Computed values

1. Ruddlesden-Popper Sr2HfO4, (001) film at -2% biaxial strain, space group Pbca, the ideal Ruddlesden-Popper cell's axes a ≤ b: PBEsol on r²SCAN+rVV10 geometries (remark: not checked against measurements) mean Born effective charge of Sr along a 2.35 e, mean Born effective charge of Sr along b 2.35 e, mean Born effective charge of Sr along c 2.72 e, mean Born effective charge of Hf along a 5.65 e, mean Born effective charge of Hf along b 5.65 e, mean Born effective charge of Hf along c 4.87 e